crystal & case & functional & remark & result \\
\hline
Ge(110), with one H on each top Ge atom & etch step (*Ge)(*GeH)2Ge• + CH3Cl(g) → (*Ge)(*GeH)2GeCl + CH3(g) (the dangling bond taking Cl from CH3Cl), 1.36 nm² cell & rev-vdW-DF2//r2SCAN+rVV10 & not checked against measurements & adsorption energy before reaction (negative if bound) -0.23 eV; reaction energy (from the separated reactants to the separated products) 0.12 eV; reaction energy (from the separated reactants to the adsorbed products, before desorption) -0.02 eV; desorption energy of the gaseous product 0.14 eV \\
OH-terminated α-cristobalite SiO2(101) with 4.9 OH nm⁻² as single silanols & reaction O-H* + Ti(NEtMe)4 → O-Ti(NEtMe)3* + HNEtMe (first ligand exchange), in-plane supercell area of 1.63 nm² & RPBE//r2SCAN+rVV10 & not checked against measurements & adsorption energy before reaction (negative if bound) 0.50 eV; reaction energy (from the separated reactants to the separated products) -0.59 eV; reaction energy (from the separated reactants to the separated products, at the best site found) -0.66 eV; reaction energy (from the separated reactants to the adsorbed products, before desorption) 0.50 eV; desorption energy of the gaseous product -1.09 eV \\
Si(111), with one OH on each top Si atom & reaction O-H* + Ti(NMe2)4 → O-Ti(NMe2)3* + HNMe2 (first ligand exchange), in-plane supercell area of 1.15 nm² & rev-vdW-DF2//r2SCAN+rVV10 & not checked against measurements & adsorption energy before reaction (negative if bound) -0.78 eV; reaction energy (from the separated reactants to the separated products) -1.26 eV; reaction energy (from the separated reactants to the separated products, at the best site found) -1.36 eV; reaction energy (from the separated reactants to the adsorbed products, before desorption) -1.74 eV; desorption energy of the gaseous product 0.49 eV \\